DFT results

GGA-PBE run on MgPb4SnSe2S4 [Pm, no. 6] finished: energy of mixing from MgPb4SnS6 and MgPb4SnSe6 in the P2/m structure = 4.945 meV/atom